When the Si_V defect in VN (P-6m2, #187) (chemical potentials bounded by the elemental phases or spontaneous vacancy formation, competing compounds not considered) is calculated with optB86b-vdW on r2SCAN geometries (remark: not checked against measurements), the solution energy of Si under V-rich conditions, relative to bulk Si is 3.78 eV and the solution energy of Si under N-rich conditions, relative to bulk Si is 1.05 eV.

When the Ir interstitial defect in hydrogenated amorphous silicon nitride with excess Si (SiN:H, 13 at.% H) (charge -1, Fermi level at the gap centre, ⟨lowest-energy site⟩ averaged over the simulation cells) is calculated with PBEsol on r2SCAN geometries (remark: not checked against measurements; the glass is a bond-switching model), the insertion energy relative to bulk Ir is 0.14 eV and the E_sol (ref. free Ir atom) is -8.24 eV.

When Ca on Si's site in RhSi (Pnma) is calculated with PBEsol on r2SCAN geometries (remark: not checked against measurements), the defect formation energy of dissolved Ca, chemical potentials fixed by bulk Ca and bulk Si is 2.86 eV.

When the C_i defect in Ag (Fm-3m, #225) (minimum-energy position, CN = 6 (C–Ag), via dissociation of CH4 into dissolved C and free H2) is calculated with r2SCAN+rVV10 on rescaled r2SCAN geometries (remark: the same calculation in r2SCAN missed its lab check on heats of solution), the dissolution energy neglecting zero-point vibrations is 5.32 eV and the E_sol incl. r2SCAN ZPE is 4.73 eV.

We ran PBEsol on r2SCAN geometries on the Re_i defect in TiC (Fm-3m, #225) (remark: not checked against measurements; it pushes an atom of Ti off its site) and found that its heat of solution of Re from bulk rhenium is 9.09 eV.

We ran optB86b-vdW on r2SCAN geometries on Mg on Al's site in Ta2AlC (P63/mmc) (remark: not checked against measurements) and found that its defect formation energy of dissolved Mg, chemical potentials fixed by bulk Mg and bulk Al is 0.92 eV.

We ran optB86b-vdW on r2SCAN geometries on the Si_Mo defect in MoP (P-6m2, #187) (chemical potentials bounded by the elemental phases or spontaneous vacancy formation, competing compounds not considered) (remark: not checked against measurements) and found that its solution energy of Si under Mo-rich conditions, relative to bulk Si is 3.77 eV and its solution energy of Si under P-rich conditions, relative to bulk Si is 2.40 eV.

We ran PBE0-D3(BJ) on r2SCAN+rVV10 geometries on one He atom in GeSe in the amorphous state (most stable site in a single supercell, center 2.96 Å from the nearest unperturbed host atom, shortest guest–host distance d(He–Se) = 3.08 Å) (remark: not checked against measurements; a learned potential made the glass) and found that its ΔE_sol (free gas → dissolved state, negative if exothermic) is 0.05 eV.

When an extra Au atom in amorphous HfSiO4 (charge +1, Fermi level at mid-gap, mean over cells' lowest sites) is calculated with r2SCAN+rVV10 on r2SCAN geometries (remark: not checked against measurements; a learned potential made the glass), the insertion energy relative to bulk Au is 1.59 eV and the E_sol (ref. free Au atom) is -2.23 eV.

When the Cl_i defect in IrSi (Pnma, #62) (lowest-energy site, Cl coordinated by 1 Si and 3 Ir, host Si atoms pushed off their lattice sites, referenced to Cl2 gas) is calculated with r2SCAN (remark: not checked against measurements; the small cell strains the interstitial, raising its energy), the dissolution energy neglecting zero-point vibrations is 4.76 eV and the ZPE-corrected solution energy is 4.81 eV.

When the W_Au defect in AuAl2 (Fm-3m, #225) is calculated with PBEsol on r2SCAN geometries (remark: not checked against measurements), the defect formation energy of dissolved W, chemical potentials fixed by bulk W and bulk Au is 3.69 eV.

When the V_Ti–He complex in Ti2AlC (P63/mmc, #194) (He next to 3 Ti, one Al atom moved from its own site to a site of Ti, including the vacancy's formation, He taken from He gas, removed Ti referred to the pure element) is calculated with RPBE on rescaled r2SCAN geometries (remark: not checked against measurements), the dissolution energy neglecting zero-point vibrations is 4.97 eV and the E_sol incl. r2SCAN ZPE is 5.03 eV.